Simulation summary

underdense amorphous InGaZnO4 of density 5.53 g/cm³, O atom (bonded to 4 In; to 3 In without the defect; 3.69 Å from the defect) at an O vacancy (charge 0; the missing O was bonded to 3 In; nearest metals In at 1.8 Å, In at 2.3 Å, In at 2.3 Å, Ga at 3.6 Å and Zn at 3.6 Å) / LAK on r2SCAN geometries (remark: such values missed their lab check; a learned potential made the glass) / ¹⁷O quadrupolar coupling constant C_Q 3.57 MHz